Computed values

Zr5Te3S (Cm) by r²SCAN → heat of formation -1.08 eV atom⁻¹
tausonite (SrTiO₃), Ce substitutional on Sr (Ce_Sr), with 12.5% cerium by PBEsol (remark: doubtful: the moment doesn't fit the electron count, so bands are partly filled on this k-mesh) → total spin magnetic moment of the cell 0.752 μ_B, maximum local spin moment 0.828 μ_B
ZnInAsSe(112̄0) surface (R3m), d_slab = 16.7 Å by r²SCAN → surface formation energy 0.45 J m-2
La₂CoMnO₆ (R3̄) by r²SCAN → electronic density of states near the Fermi level (within about 0.4 eV) 0.277 states/eV per atom, spin polarization around the Fermi energy -99.25 %, maximum local spin moment 2.753 μ_B
AuPO₄ (C2/c), Sn substitutional on Au (Sn_Au), site fraction 1/6 by HSE06 → theoretical maximum bandgap in the neighbourhood of the Fermi energy 2.348 eV, theoretical energy gap between occupied and unoccupied states 2.348 eV, total spin magnetic moment of the cell 1 μ_B, maximum local spin moment 0.534 μ_B
orthorhombic ErMnO₃ by r²SCAN (remark: doubtful: it includes the strain energy of another functional's geometry) → heat of formation -3.14 eV atom⁻¹
ThFe₂Ge₂(101) surface (I4/mmm), d_slab = 3.8 Å by r²SCAN → magnetic moment 0.95 μ_B/atom
Sr₄SbP₂ (I4̄2d), neutral interstitial Xe atom (Xeᵢ), supercell size: 28 atoms, reference: pure elements by r²SCAN (remark: doubtful: a reported test of magnetic order or of stability may not show what is said of it) → defect formation energy 0.86 eV
Y₄Ni₂Si₃Ge (Cm) by PET-OMat-S (machine-learned potential) → V/N 19.3 Å³ per atom
Y₈PtP₃Te₄ (R3̄m) by HSE06 (remark: doubtful: it includes the strain energy of another functional's geometry) → heat of formation -1.68 eV atom⁻¹
Sc₄SnBiN₂ (P6̄m2), C substitutional on N (C_N), site fraction 1/8 by r2SCAN+D3(BJ) → substitution energy E_sub 2.07 eV
K₂Li₄LuScSb₄ (C2/m) by r²SCAN (remark: doubtful: it includes the strain energy of another functional's geometry) → heat of formation -0.85 eV atom⁻¹
MgAg₂Zn (Fm3̄m) by r²SCAN → electronic density of states near the Fermi level (within about 0.4 eV) 0.264 states/eV per atom
Hg₄S₃Se (P3m1), neutral S vacancy defect (Vac_S) (site 1 of 6), supercell size: 48 atoms, reference: pure elements by SG4 (remark: doubtful: it includes the strain energy of another functional's geometry) → defect formation energy 1.18 eV
Au₁₂Ag₃Ga (P4/mmm), neutral Au vacancy defect (Vac_Au) (site 3 of 5), supercell size: 32 atoms, reference: pure elements by PBEsol → defect formation energy 0.82 eV
Bi₄TeS₅ (Pmn2₁) by r2SCAN+D3(BJ) → V/N 26.8 Å³ per atom
Cd₃ZnSe₂Te₂ (Pmm2), Ga substitutional on Cd (Ga_Cd) (site 1 of 3), site fraction 1/12 by HSE06 → substitution energy E_sub 1.23 eV
ScTi₂PtN (I4/mcm) by PBEsol → electronic density of states near the Fermi level (within about 0.4 eV) 0.593 states/eV per atom
Ti₂TaBi, (110) film, t ≈ 12 Å, outermost Bi atoms replaced with P by HSE12s → electronic density of states near the Fermi level (within about 0.2 eV) 0.640 states/eV per atom
orthorhombic KCNS, neutral S vacancy defect (Vac_S), simulation box of 32 atoms by r²SCAN → mean outward relaxation of the nearest neighbours around the defect -0.157 Å, greatest distance moved by any host atom 0.335 Å
Nb₈V₂Mo, (100) film, around 8 Å in thickness, indices relative to the ordered structure's axes, outermost V exchanged for Ti by HSE06 → theoretical band-gap energy 0.00 eV
Ta₃W₃C₂N₄ (P3m1), P substitutional on N (P_N) (site 3 of 4), site fraction 1/16 by r2SCAN+rVV10 → substitution energy E_sub 2.92 eV
FePt₂Ni₈, (100) film, around 12 Å in thickness, indices relative to the ordered structure's axes, outermost Pt exchanged for Pd by HSE06 → electronic density of states near the Fermi level (within about 0.2 eV) 0.246 states/eV per atom, spin polarization around the Fermi energy -9.86 %, maximum local spin moment 3.435 μ_B
PdCuSn(001) surface (I4/mmm), d_slab = 13.5 Å by HSE06 (remark: doubtful) → electronic density of states near the Fermi level (within about 0.2 eV) 0.434 states/eV per atom
V₆Ga₂C(101) surface (I4/mmm), d_slab = 13.2 Å by SG4 → electronic density of states near the Fermi level (within about 0.2 eV) 0.841 states/eV per atom
CaP₃, (110) film, t ≈ 11 Å, outermost P atoms replaced with As by PBEsol → work function Φ 4.08 eV
Pd₃In₂As(100) surface (Cmc2₁), d_slab = 11.6 Å by r²SCAN → work function Φ 4.33 eV
Ta₃VW₂(110) surface (P4/mmm), d_slab = 6.8 Å by PBEsol → theoretical band-gap energy 0.00 eV
TiAs2-type HfSb₂(010) surface, d_slab = 3.7 Å by HISS → electronic density of states near the Fermi level (within about 0.2 eV) 0.413 states/eV per atom
TiSi₄C₅ (I4̄), neutral Si on the C site (Si_C) (next to 3 Si and 1 Ti), simulation box of 40 atoms by r2SCAN+D3(BJ) → theoretical maximum bandgap in the neighbourhood of the Fermi energy 1.326 eV, theoretical energy gap between occupied and unoccupied states 1.326 eV
Zr₃TiNi₄Ge₄ (P4̄3m) by HSE06 → theoretical density 7.252 g cm⁻³, average nearest-neighbor distance 2.485 Å, unit-cell parameter a 5.788 Å, average bond length from Ti to its 4 closest atoms 2.442 Å, average bond length from Zr to its 4 closest atoms 2.528 Å
Na4OI2 (I4/mmm), (100) surface, 9.3 Å film by r²SCAN → theoretical band-gap energy 2.69 eV